1. monoclinic Mg3Hf2TaN6 (C2/m), (100) facet, film thickness 19.9 Å: r2SCAN+SOC work function 2.09 eV
2. hexagonal ZrO (P-62m), P substituting for O, 1 in 18: DFT (r2SCAN) density of states within about 0.4 eV of the Fermi level 0.099 states/eV per atom
3. Nb3Te (Pm-3n), Al substituting for Nb, 1 in 24: rev-vdW-DF2 density of states within about 0.4 eV of the Fermi level 0.577 states/eV per atom
4. hexagonal CaYPt4Sn2 (P-6m2): DFT-PBEsol lowest optical phonon at the zone centre (negative if imaginary) 54.89 cm⁻¹